Within DFT (r2SCAN), MgZn₂CoTe₄ [I4̄2m, no. 121] is found to have a net moment of 0.00 μB per atom.
Within r²SCAN+rVV10, SrB₂O₃(OH)₂ [P2₁/c, no. 14] is found to have a bulk modulus of 121 GPa.